Simulation summary

Within PBE0-D3(BJ)//ωB97X-D3(BJ), the gas-phase dissociation SnMe3Cl → SnMe3 + Cl (remark: not checked against measurements) is found to have a ΔE_diss(0 K) of 4.23 eV.
The reaction O-H* + InCl3 → O-InCl2* + HCl (first ligand exchange) on hydroxylated rutile SnO2(110) at terminal and bridging OH coverages of 4.7 and 4.7 per nm² (cell cross-section 1.29 nm² parallel to the surface) was studied in r²SCAN+rVV10 (remark: not checked against measurements; other bonds change too; sensitive to the slab's thickness), where its reaction energy ΔE, separated reactants → separated products equals -0.55 eV, its reaction energy to the adsorbed product state, referenced to the separated reactants, before desorption equals -0.83 eV and its desorption energy of the gaseous product equals 0.28 eV.
Within rev-vdW-DF2//r²SCAN+rVV10, a neutral Al atom on Ga's site in adsorbate-free GaN(11-20) (cell cross-section 1.14 nm² parallel to the surface) (remark: r2SCAN+rVV10 missed its lab check) is found to have a segregation energy from the fifth atomic layer to the top atomic layer (negative if favourable) of 0.34 eV, a segregation energy from the fifth atomic layer to the second atomic layer (negative if favourable) of -0.03 eV, a seg. energy (5th → 3rd atomic plane, negative if the 3rd is preferred) of 0.03 eV and a segregation energy from the fifth atomic layer to the fourth atomic layer (negative if favourable) of -0.01 eV.
Within r2SCAN meta-GGA, Cl substituting for Si at the coincidence interface of Si-terminated NiSi2(111) with Ti-terminated TiN(111) (1 solute per 0.88 nm², 7:12 surface unit cell match, twist angle 10.9°, TiN strain -2.8% and -2.8%) (remark: not checked against measurements; an idealized interface, with no sites tried inside the TiN; the conductor would break within itself first) is found to have a free-surface segregation energy from a substitutional site in bulk NiSi2 (negative if bound), solute on the NiSi2 fracture surface of -3.06 eV.
The reaction Cl* + H* → HCl(g) (recombinative desorption) at two bonded surface atoms (Si-Cl and Ge-H) on otherwise H-passivated Si(110) surface (cell cross-section 1.25 nm² parallel to the surface) was studied in transition-state theory on RPBE//r²SCAN+rVV10 (remark: r2SCAN+rVV10 missed its lab check on barriers; the products lie above the transition state), where its log10 k (k in s⁻¹) at 400 °C equals -2.4, its log10 k (k in s⁻¹) at 600 °C equals 1.3, its log10 k (k in s⁻¹) at 800 °C equals 3.6 and its log10 k (k in s⁻¹) at 1000 °C equals 5.1.
Within PBE0-D3(BJ), the gas-phase reaction Nb(CH3O)5 → Nb(CH3O)3(HCHO) + CH3OH (remark: not checked against measurements) is found to have a molar enthalpy of reaction at 298 K of 150.6 kJ mol⁻¹ and a reaction entropy at 298 K and 1 bar of 161 J/(mol K).
a two-atom system of uncharged Br and Sr in free space (lowest-lying state found, measured from the free-atom dissociation limit) was studied in scalar-relativistic PBE0 (remark: not checked against measurements), where its two-body interaction energy at 2.2 Å separation equals -1.894 eV and its two-body interaction energy at 2.4 Å separation equals -3.300 eV.
wurtzite AlN alloyed with Zn at 8.33% of the metal sites and O at 8.33% of the non-metal sites (zero stress, single Al44Zn4N44O4 SQS, lowest-energy unconstrained switching path found, 48 f.u. reversed) was studied in HSE06 on r²SCAN+rVV10 geometries, where its computed E_gap (at the transition state) equals 4.61 eV.
Within a collision-limit estimate on ωB97M-V//PBE0-D3(BJ), the gas-phase reaction Co(CO)2(NO)(N2) → Co(CO)2(NO) + N2 (remark: not checked against measurements; the functionals disagree widely; spin-contaminated; at the collision or kT/h limit) is found to have an upper limit of log10 k∞ (k∞ in s⁻¹) at 300 °C of 13.1 and an upper limit of log10 k∞ (k∞ in s⁻¹) at 400 °C of 13.1.
Within HSE06 ΔSCF, a Ga atom (bonded to 1 H at 1.53 Å and 3 N at 1.95 to 1.98 Å; 0.9 Å into the GaN from the interface at the Ga face (0001) of GaN) in a stack of Al2SiO5 layer on the (0001) surface of GaN (remark: atoms' shifts narrowly missed their lab check; one small model of the interface) is found to have a Ga 2p core-level shift with respect to the mean binding energy in the GaN interior of -0.23 eV.
The etch step (*O)3Si(OH) + SF4(g) → (*O)3SiF + SF3(OH)(g) (SF4 replacing OH) on OH-terminated α-cristobalite SiO2(101) (4.9 single silanols/nm²) (simulation cell with a 1.63 nm² cross-section parallel to the surface) was studied in ωB97M-V//r²SCAN+rVV10 (remark: r2SCAN+rVV10 missed its lab check on barriers), where its energy barrier from the adsorbed state equals 1.02 eV, its transition-state energy vs. reactants at infinite separation equals 0.56 eV, its Ea,rev (from the adsorbed products) equals 1.03 eV and its highest overall barrier between any state and a later state, with the desorption step counted equals 1.02 eV.
Within RPBE, atomic N adsorbed on Mo(110), with half a layer of O in threefold hollows (2×1) (adsorbate density 0.89 nm^-2) (remark: not checked against measurements) is found to have an adsorption energy (negative if bound) of -5.75 eV and an adsorption energy using one-half the total energy of free N2 as the zero of -0.69 eV.
Within DD-r²SCAN, the Sn–Zn complex (Sn_{Ga}–Zn_{Ga}) in ZnGaInO4 [P2/m, no. 10] (ordered-cation model, ground-state structure for each q) (remark: not checked against measurements) is found to have a donor level (0/+) above Ev of 0.77 eV, a dε(+1/0)/dP, referenced to the VBM of -22 meV/GPa and a pressure coefficient of EC − ε(+1/0) of 45 meV/GPa.
a slab model of the orthorhombic Pca21 Hf0.5Zr0.5O2 (001) surface (free-standing, 3 cation layers) (c as the polar axis, Hf layers alternating with Zr layers, 26 Å² surface cell with 1 H⁺ bound to the negative side and 1 OH⁻ to the positive side) was studied in r²SCAN+rVV10 (remark: not checked against measurements), where its average bond length in cation layer 1 from the positive polar surface equals 2.085 Å, its average bond length in cation layer 2 from the positive polar surface equals 2.139 Å and its average bond length in cation layer 3 from the positive polar surface equals 2.106 Å.
Within DFT (PBEsol), (Sc, W) co-doped rutile TiO2 with 2 Sc and 1 W on Ti sites in 8 formula units (stress-free Imm2 phase, lowest-energy configuration sampled, parent rutile axes ordered a ≤ b) (remark: not checked against measurements; undoped rutile TiO2 comes out much too soft; includes local shifts around the defects) is found to have a mean polar off-centring of titanium along the a axis of 0.016 Å, a mean polar off-centring of titanium along the b axis of 0.016 Å and an average polar displacement of Ti along c of 0.000 Å.
Within r²SCAN + T-matrix and Boltzmann transport, I on Si's site in diamond cubic Si [Fd-3m] (charge +1, no free-carrier scattering, 1e20 defects/cm³) (remark: this method missed its lab check on dopants that give free carriers; rough, as its electronic state depends on the k-points) is found to have a mean rate of pure mass-difference scattering of phonons by defects at 1 THz of 0.39 ns⁻¹, a mean rate of pure mass-difference scattering of phonons by defects at 1.5 THz of 2.8 ns⁻¹, a mean rate of pure mass-difference scattering of phonons by defects at 2 THz of 16 ns⁻¹, a mean rate of pure mass-difference scattering of phonons by defects at 3 THz of 330 ns⁻¹, a mean rate of pure mass-difference scattering of phonons by defects at 4 THz of 88 ns⁻¹ and a mean rate of pure mass-difference scattering of phonons by defects at 6 THz of 63 ns⁻¹.
Within LAK on r²SCAN geometries, diamond-cubic Ge (Fd-3m) with 3.12% of its atoms replaced by N (1.4×10²¹ cm⁻³) (neutral dopants in a periodic supercell, undoped r2SCAN lattice parameters, without SOC, CBM taken at L) (remark: not checked against measurements; the conduction band edge is ill-defined) is found to have an energy shift on doping of the lowest component of the split conduction band minimum of -1.031 eV, a spectral weight of the lowest CBM-derived level of 16 %, a shift with doping of the next-to-lowest level of the split conduction band minimum (CBM) of -0.101 eV, a spectral weight of the second-lowest sublevel of the split CBM of 66 %, an energy change from undoped to doped crystal for the third-lowest sublevel of the conduction band minimum of 0.741 eV and a spectral weight of the third-lowest level into which the conduction band edge splits of 7 %.
Within LAK on r²SCAN geometries, an In atom (bonded to 5 O; 3.93 Å from the defect) at interstitial H (charge -1; as a hydroxyl; nearest metals Ga at 2.4 Å, Ga at 2.5 Å, In at 2.6 Å, Ga at 2.7 Å and In at 2.9 Å) in a-InGaZnO (In:Ga:Zn = 1:4:1) (remark: such values missed their lab check, which had only other elements; a learned potential made the glass; metals trap two of the electrons, and in HSE06 such forms are almost never as stable as charge +1; includes a lasting rearrangement of the glass) is found to have a ¹¹⁵In quadrupole coupling C_Q (eQV_zz/h) of 214 MHz.
Within r²SCAN ΔSCF on r²SCAN+rVV10 geometries, a Ga atom (in C2H5Ga; bonded to C, and to 3 Ru of the surface) of reacted GaEt3 (split into C2H5Ga (on Ru) and 2 × C2H5 (on Ru)) on clean Ru(0001) (0.99 nm⁻² coverage) (remark: its lab check passed, but had no case like this; its calibration, in a metal, may not carry over; other products may be lower) is found to have a binding energy of the Ga 2p3/2 photoemission line (zero at the Fermi level, calibrated using one measured line) of 1115.92 eV.
Within r²SCAN+rVV10, a slab model of the orthorhombic Pca21 HfO2 (001) surface (free-standing, 6 cation layers) (polar axis [001], 2 NH3 added to each side of the 26 Å² surface cell, positive and negative refer to the as-cut polarization) (remark: not checked against measurements; the film left that phase as it relaxed, and what it became depends on the search) is found to have a mean bond distance of NH3 with 1 neighboring cation at the surface with positive polarization charge of 2.32 Å, an average Bader charge of NH3 coordinated to 1 cation on the positively polarized surface of 0.05 e, a mean cation–O bond length for 2-coordinate O on the positively polarized surface of 2.03 Å, an average Bader charge of 2-fold coordinated O on the positive polar surface of -1.29 e, a mean cation–O bond length for 4-coordinate O on the positively polarized surface of 2.19 Å and an average Bader charge of 4-fold coordinated O on the positive polar surface of -1.35 e.
HfI4 adsorbed on a full inhibitor layer of butanal (bound by butanal → C4H7O* + ½ H2; 4.0 per nm²) on bare W(110) (1.48 nm² cell) was studied in r²SCAN+rVV10 (remark: not checked against measurements), where its molecular adsorption energy (negative if bound) equals -0.40 eV.
the gas-phase dissociation P(OMe)3 → P(OMe)2 + OCH3 was studied in r²SCAN-D4//ωB97X-D3(BJ) (remark: not checked against measurements), where its ΔE_diss(0 K) equals 3.66 eV.
the aqueous cleavage of the Si-O bond of Si(OCH3)2(CH2OC(O)(C(CH3)(=CH2)))-OCH3 by OH⁻ (3 further explicit waters, etchant at 1 mol/L, associative path) was studied in PBE0-D3(BJ)/SMD//B3LYP-D4 (remark: this method missed its lab check), where its activation free energy at 25 °C (largest rise from the reactants or any earlier minimum) equals 61.0 kJ mol⁻¹ and its log₁₀(k_TST/s⁻¹) per bond (25 °C, [etchant] = 1 M) equals 2.1.
Os on Zr's site in monoclinic ZrO2 [P21/c] (net spin 0 μB at charge -2 and 1 μB at charge -3, in a metastable form at charge -2) was studied in HISS (remark: one charge is never the lowest (negative U); this method missed its lab check), where its triple acceptor level (3-/2-) above Ev equals 5.57 eV and its triple acceptor level (3-/2-) below Ec equals 0.56 eV.